Calculated properties

aqueous [Zn(C3H6NO2)(H2O)4]⁺ (octahedral, singlet, ligand bound by 1 amine N and 1 carboxyl O; ligand, in any protonation state: β-alaninate) was studied in B3LYP-D4/C-PCM with 12 explicit outer waters, where its mean bond length from Zn to the ligand's amine N equals 2.095 Å, its mean bond length from Zn to the ligand's carboxyl O equals 2.098 Å, its mean bond length from Zn to water equals 2.192 Å, its number of hydrogen bonds donated to the outer waters equals 10 and its number of hydrogen bonds accepted from the outer waters equals 5.